First-principles data

At the HSEsol level, AlKTe$_2$ in No. 33 shows a net moment of 0.00 μB per atom.
According to PBE, HInLu$_2$ in No. 119 has a density of 9.52 g/cm³, an energy above competing phases of -18 meV/atom, a cohesive energy of 3.72 eV/atom and a states at Fermi level of 0.53 per eV per atom.
At the r²SCAN level, RhSbTe in P213 shows a net moment of 0.00 μB per atom.
At the r2SCAN+U level, F$_6$MnSc in No. 12 shows an energy of formation of -3.49 eV per atom.
According to r²SCAN, GeMoSi in No. 107 has a net moment of 0.00 μB per atom.
According to HSE06, CuKO in No. 139 has a calculated band gap of 2.93 eV.
At the r2SCAN+D4 level, Br$_2$I$_2$Si$_5$Te$_8$ in No. 1 (anion: Te) shows an energy of hydrolysis to H2Te of -0.99 eV per H₂O.
According to r²SCAN, Ag$_2$InLa in No. 225 has a calculated band gap of 0.00 eV.
According to r2SCAN+U, Ca$_2$Fe$_2$Mo$_3$O$_9$ in No. 8 has a volume of 11.5 Å³ per atom.
According to PBE, NaBaNbO4 in I-4 has a density of 4.11 g/cm³, an energy above competing phases of 71 meV/atom and a cohesive energy of 5.79 eV/atom.
According to r2SCAN+rVV10, RbBe2F5 in P31m has a density of 3.18 g/cm³, an energy above competing phases of 12 meV/atom and a cohesive energy of 5.08 eV/atom.
According to HSE06 with spin-orbit coupling, cesium bismuth bromide in No. 164 has an excess of the least direct gap over the band gap by HSE06 with spin-orbit coupling of 0.17 eV and a narrowing of HSE06's band gap by spin-orbit coupling of 0.89 eV.
At the HSE06 level, dysprosium metaborate in No. 148 (remark: 4f levels left out) shows a calculated band gap of 6.94 eV.
At the r2SCAN+U level, CsO$_2$V in No. 62 shows a density of 4.62 g/cm³.
At the HSEsol level, Cl$_9$Cs$_4$I$_3$Sb$_2$ in No. 129 shows a volume of 35.6 Å³ per atom.
According to PBE, skutterudite-type nickel triphosphide has an energy of formation of -0.34 eV per atom. When it is measured, the formation enthalpy is -157.8 kJ/mol (298 K, relative to white phosphorus).
According to r²SCAN, Zr5Al3 in I4/mmm has a volume of 20.1 Å³ per atom.
According to r2SCAN+D4, Cl$_3$OP in No. 62 has a density of 2.11 g/cm³ and an energy above competing phases of -82 meV/atom.
According to PBE, HfOs$_2$Ta in No. 225 has a calculated band gap of 0.00 eV.
According to r²SCAN, GaNb$_2$Ti$_2$ in No. 139 has a net moment of 0.00 μB per atom.
According to HSE06, GeO$_6$PtSr$_2$ in No. 87 has a calculated least direct gap of 1.71 eV.
At the PBEsol+DMFT at 600 K, paramagnetic level, BeMnO2 in Pna21 (double counting: following, kelvin: 600) shows a gap of the paramagnet by DMFT of 4.3 eV, a paramagnet's largest lasting local moment along one axis by DMFT of 4.8 μB and a largest instantaneous local moment along one axis by DMFT of 4.83 μB.
At the LDA level, Gd$_2$Mg$_3$Tl$_3$ in No. 65 shows a net moment of 0.00 μB per atom.
According to r2SCAN+rVV10, Ac$_3$LuTe$_6$ in No. 167 has a net moment of 0.00 μB per atom.
According to r2SCAN+U+rVV10, BrF$_2$V in No. 141 has an energy of formation of -2.46 eV per atom.
According to r2SCAN+U, CrF$_6$Ti in No. 2 has a density of 3.55 g/cm³ and an energy above competing phases of -2 meV/atom.
At the r²SCAN level, ilmenite iron(II) titanate shows a net moment of 0.80 μB per atom.
According to r2SCAN+U, Ba2EuNiTa2O9 in P3m1 (remark: the magnetic order is undecided) has a net moment of 0.00 μB per atom.
According to r2SCAN+rVV10, nickel hydroxide in No. 164 has a net moment of 0.00 μB per atom.
At the PBE level, cubic intermetallic TmPt2Sn in Fm-3m shows a shear modulus of 9 GPa and a Young's modulus of 27 GPa.
At the HSE06 level, zinc phosphorus trisulfide in No. 12 shows a calculated band gap of 3.18 eV. In the lab, it shows an optical gap of 3.4 eV.
According to r2SCAN+U, Cr2VO6 in Pna21 has a volume of 9.7 Å³ per atom.